Computed values

compound & symmetry & case & functional & result & expt. \\
\hline
L10 AuCu & No. 123 & -2% uniaxial strain along [100] & DFT-PBEsol & electronic density of states near the Fermi level (within about 0.2 eV) 0.261 states/eV per atom; Fermi-surface average of v$_{F}$ 10.08 10⁵ m/s; uniaxial tensile stress (negative in compression) -3.789 GPa & - \\
Zr2HfN3 & Immm & on the lattice of Zr2NbN3 & DFT (LDA) & electronic density of states near the Fermi level (within about 0.2 eV) 0.316 states/eV per atom & - \\
YAl2Ge2 & P-3m1 & - & DFT-HSE06 & electronic density of states near the Fermi level (within about 0.2 eV) 0.271 states/eV per atom & - \\
anti-NiAs-type NbN & - & +1.6% uniaxial strain along [0001] & DFT (LDA) & electronic density of states near the Fermi level (within about 0.2 eV) 0.200 states/eV per atom; Fermi-surface average of v$_{F}$ 4.536 10⁵ m/s; strain energy 4.610 meV atom⁻¹; uniaxial tensile stress (negative in compression) 9.368 GPa & - \\
CuRh$_{2}$ & No. 164 & - & SCAN & electronic density of states near the Fermi level (within about 0.2 eV) 1.086 states/eV per atom; Fermi-surface average of v$_{F}$ 4.083 10⁵ m/s & - \\
ScSi2 & P6/mmm & - & PBEsol+SOC & electronic density of states near the Fermi level (within about 0.2 eV) 0.581 states/eV per atom & - \\
ScTi2Si2 & P4/mbm & - & OFR2 & electronic density of states near the Fermi level (within about 0.2 eV) 1.049 states/eV per atom & - \\
Ir$_{2}$PdGa$_{3}$ & No. 123 & +1.5% shear strain between [100] and [001] & DFT-r2SCAN & electronic density of states near the Fermi level (within about 0.2 eV) 0.221 states/eV per atom; strain energy 0.442 meV atom⁻¹; shear component of the stress tensor 0.713 GPa & - \\
τ-MnAl & - & -2.4% biaxial strain in the (110) plane, other dimensions held & HSE03 & electronic density of states near the Fermi level (within about 0.2 eV) 0.378 states/eV per atom; spin polarization near E$_{F}$ -48.03 %; largest local spin magnetic moment μ$_{spin}$ 3.833 Bohr magnetons & unstrained MnAl (τ, P4/mmm): ordered moment = 1.94 μB (for Mn) \\
TaNi$_{2}$Si$_{2}$ & No. 139 & - & DFT-PBEsol & electronic density of states near the Fermi level (within about 0.2 eV) 0.498 states/eV per atom; G$_{H}$ 83.85 GPa; VRH-averaged elastic modulus E 223.0 GPa; C11 284.5 GPa; C12 186.0 GPa; C13 172.1 GPa & - \\
Nb$_{2}$IrPt$_{5}$ & No. 139 & -1% uniaxial strain along [100] & optB88-vdW & electronic density of states near the Fermi level (within about 0.2 eV) 0.968 states/eV per atom & - \\
D022 NbAl3 & I4/mmm & -1.6% biaxial strain in the (110) plane & SCAN+rVV10 & electronic density of states near the Fermi level (within about 0.2 eV) 0.139 states/eV per atom; strain energy 9.073 meV atom⁻¹; mean in-plane stress σ$_{∥}$ (positive = tensile) -5.877 GPa & - \\
Cu$_{2}$Al$_{3}$ & No. 139 & - & HISS & electronic density of states near the Fermi level (within about 0.2 eV) 0.292 states/eV per atom & - \\
NiCu2Sn2 & P-6m2 & +2.4% shear strain between [1-100] and [0001] & DFT-PBEsol & electronic density of states near the Fermi level (within about 0.2 eV) 0.265 states/eV per atom; strain energy 1.364 meV atom⁻¹; shear component of the stress tensor 1.105 GPa & - \\
ZnGa & No. 166 & - & DFT (LDA) & electronic density of states near the Fermi level (within about 0.2 eV) 0.263 states/eV per atom; Fermi-surface average of v$_{F}$ 15.34 10⁵ m/s & - \\
L12 TiIr3 & Pm-3m & +2% biaxial strain in the (001) plane & DFT-PBEsol & electronic density of states near the Fermi level (within about 0.2 eV) 0.672 states/eV per atom; Fermi-surface average of v$_{F}$ 4.908 10⁵ m/s; strain energy 15.59 meV atom⁻¹; mean in-plane stress σ$_{∥}$ (positive = tensile) 9.021 GPa & - \\
MgPt$_{2}$In & No. 139 & +1.5% biaxial strain in the (001) plane & DFT-HSE06 & electronic density of states near the Fermi level (within about 0.2 eV) 0.263 states/eV per atom; Fermi-surface average of v$_{F}$ 9.929 10⁵ m/s; strain energy 3.326 meV atom⁻¹; mean in-plane stress σ$_{∥}$ (positive = tensile) 2.563 GPa & - \\
BaSrCu$_{3}$O$_{5}$ & No. 38 & -3% biaxial strain in the (001) plane, other dimensions held & r2SCAN+rVV10 & electronic density of states near the Fermi level (within about 0.2 eV) 0.305 states/eV per atom; strain energy 20.51 meV atom⁻¹; mean in-plane stress σ$_{∥}$ (positive = tensile) -8.540 GPa & - \\
Hf$_{3}$Te$_{2}$ & No. 139 & - & DFT (LDA) & electronic density of states near the Fermi level (within about 0.2 eV) 0.531 states/eV per atom & - \\
Nb3Ni & Pm-3n & - & DFT-HSE06 & electronic density of states near the Fermi level (within about 0.2 eV) 0.811 states/eV per atom; G$_{H}$ 87.82 GPa; VRH-averaged elastic modulus E 229.3 GPa; C11 381.7 GPa; C12 103.9 GPa; C44 64.05 GPa & - \\
CuO & No. 131 & - & DFT-HSE06 & electronic density of states near the Fermi level (within about 0.2 eV) 0.366 states/eV per atom; Fermi-surface average of v$_{F}$ 4.148 10⁵ m/s & - \\
Mo2Si3C5 & R3m & +2% biaxial strain in the (0001) plane, other dimensions held & SOGGA & electronic density of states near the Fermi level (within about 0.2 eV) 0.355 states/eV per atom; strain energy 14.00 meV atom⁻¹; mean in-plane stress σ$_{∥}$ (positive = tensile) 9.710 GPa & - \\
Ta$_{2}$AuMg & No. 123 & on the lattice of Ta2AuAl & DFT (LDA) & electronic density of states near the Fermi level (within about 0.2 eV) 0.574 states/eV per atom; Fermi-surface average of v$_{F}$ 5.340 10⁵ m/s & - \\
Rh$_{3}$PtGa$_{2}$ & No. 10 & - & DFT-HSE06 & electronic density of states near the Fermi level (within about 0.2 eV) 0.475 states/eV per atom; G$_{H}$ 84.96 GPa; VRH-averaged elastic modulus E 227.1 GPa; Poisson's ratio (Voigt–Reuss–Hill average) 0.337; v$_{L}$ (polycrystal) 5.181 km s⁻¹; S-wave velocity of the polycrystalline material 2.572 km s⁻¹ & - \\